{"formula": "lithium cyanamide(100) surface", "sg": "I4/mmm, #139", "case": "d_slab = 7.3 Å", "xc": "GGA-PBEsol", "CBM depth below vacuum [eV]": 1.35}